HSE predicts that Fe on Ga's site next to In on Ga's site in β-Ga2O3 (space group C2/m) (charge 0, spin 5/2, on the Ga site with 6 O at a mean 2.00 Å and the Ga site with 6 O at a mean 2.00 Å, about C1 symmetry, nucleus: Ga with 4 O at 1.82 to 1.85 Å, 3.35 Å from the atom with the most spin) has a nuclear quadrupole coupling constant (NQCC) of gallium-69 of 12.9 MHz, an electric field gradient asymmetry parameter of 0.72, a Voronoi spin population of the atom of 0.007 electrons, a net s-electron spin within the atom's projector augmented-wave sphere of 0.002 electrons, a N_p↑ − N_p↓ in the atom's PAW sphere of 0.004 electrons and a N_d↑ − N_d↓ in the atom's PAW sphere of 0.003 electrons. PBEsol on HSE06 geometries gives calcium incorporated on the gallium sublattice neighboring cadmium incorporated on the gallium sublattice in hexagonal GaN (charge -1, spin 1/2, about Cs symmetry, nucleus: Ga with 4 N at 1.94 to 1.96 Å, 3.34 Å from the atom with the most spin) a nuclear quadrupole coupling constant (NQCC) of gallium-69 of 3.80 MHz and a Voronoi spin population of the atom of -0.001 electrons.